Calculated properties

compound & space group & functional & V/N [Å^3/atom] \\
\hline
monoclinic Hg$_{3}$MgS$_{3}$Se & Pm, No. 6 & PET-MAD-S 1.6 (machine-learned potential) & 26 \\
GeSn3Si2N8 & Pm & PET-OMAD-S (machine-learned potential) & 14 \\
tetragonal PtCuAl$_{4}$ & P4/mmm, No. 123 & PET-MAD-S 1.6 (machine-learned potential) & 17 \\
orthorhombic YIn$_{2}$N$_{3}$ & Immm, No. 71 & vdW-DF-C09 & 13 \\